First-principles data

formula & system & method & remark & infrared intensity (per cell, field normal to the surface) [km/mol] \\
\hline
a-SiO$_2$ terminated by OH at an areal density of 4.1 nm⁻² & band of the Si-O stretch of OH bonded to Si (mixed with the motion of the slab's own bonds; 4 modes per cell) at the reacting site before the step O-H* + SiH3(NiPr2) → O-SiH3* + HNiPr2, 1.5 nm² cell & rev-vdW-DF2 & not checked against measurements; one small patch, and a learned potential made the glass & 220 \\